Simulation summary

r²SCAN gives Pd₂Pt₃Hg₂Bi₄ in R3̄m, #166 a density of 13.55 g/cm³, an energy above competing phases of 48 meV/atom, a cohesive energy of 3.42 eV/atom and a states at Fermi level of 0.44 per eV per atom.

r²SCAN predicts that the (221) surface of CaLa2Ga in P4/mmm has a surface energy of 0.6 J/m².

r²SCAN predicts that AcRh in P6₃/mmc, #194 has a volume of 27 Å³ per atom.

HSE06 predicts that Zn₂PtO₄ in P4₁22, #91 has a volume of 11 Å³ per atom.